Task: estimate the r2SCAN+rVV10 with HSE06 band edges result for Aea2 Si2CN4(100) on R3m GeTe(11-20), fit 2.
Answer: valence band offset ΔEv (positive if lower in GeTe) -2.14 eV and conduction band offset ΔEc (positive if lower in GeTe) 2.92 eV

Task: estimate the r2SCAN+rVV10 with HSE06 band edges result for hexagonal MoTe₂ (0001) grown on InSb (110), coincidence cell 3.
Answer: valence band offset ΔEv (positive if lower in InSb) -0.516 eV and conduction band offset ΔEc (positive if lower in InSb) 0.603 eV

Q: What does r2SCAN+rVV10 with HSE06 band edges give for ThOS (001) grown on WSe₂ (0001)?
A: The valence band offset ΔEv (positive if lower in WSe₂) is -1.65 eV and the conduction band offset ΔEc (positive if lower in WSe₂) is -1.22 eV.

Q: What does r2SCAN+rVV10 with HSE06 band edges give for InP (110) grown on K₂Te (110)?
A: The valence band offset ΔEv (positive if lower in K₂Te) is 0.823 eV and the conduction band offset ΔEc (positive if lower in K₂Te) is -0.577 eV.

Q: What does r2SCAN+rVV10 with HSE06 band edges give for TiCoSb (110) grown on Ge (110), coincidence cell 3?
A: The valence band offset ΔEv (positive if lower in Ge) is -0.621 eV and the conduction band offset ΔEc (positive if lower in Ge) is 0.108 eV.

Q: What does r2SCAN+rVV10 with HSE06 band edges give for R-3m NiCl2(0001) on P63/mmc MoSe2(0001)?
A: The valence band offset ΔEv (positive if lower in MoSe₂) is -2.72 eV and the conduction band offset ΔEc (positive if lower in MoSe₂) is 0.113 eV.

Task: estimate the r2SCAN+rVV10 with HSE06 band edges result for MgGeAs₂ (001) grown on Ba₂ZrO₄ (001).
Answer: valence band offset ΔEv (positive if lower in Ba₂ZrO₄) 3.43 eV and conduction band offset ΔEc (positive if lower in Ba₂ZrO₄) 0.330 eV

Q: What does r2SCAN+rVV10 with HSE06 band edges give for CdTe (110) grown on SrTiO₃ (110)?
A: The valence band offset ΔEv (positive if lower in SrTiO₃) is 2.20 eV and the conduction band offset ΔEc (positive if lower in SrTiO₃) is 0.153 eV.